Simulation summary

[PBE0-D3(BJ)] the gas-phase reaction WF4Cl2 → WF3Cl2 + F: W-F distance to the leaving ligand in the reactant = 1.836 Å, total Wiberg-Mayer bond order to the leaving ligand = 0.82, relaxed force constant of the bond that breaks = 489 N/m, Bader charge on the leaving ligand in the reactant = -0.60 e, electronic dissociation energy to unrelaxed fragments = 515 kJ/mol
[PBE0-D3(BJ)] the gas-phase reaction WF4 → WF3 + F: W-F distance to the leaving ligand in the reactant = 1.821 Å, total Wiberg-Mayer bond order to the leaving ligand = 0.88, relaxed force constant of the bond that breaks = 532 N/m, Bader charge on the leaving ligand in the reactant = -0.62 e, electronic dissociation energy to unrelaxed fragments = 608 kJ/mol